Fe$_3$CoNi$_4$B$_4$ (No. 38) by PET-OMat-S (machine-learned potential) -> mean atomic volume 8.8 Å^3/atom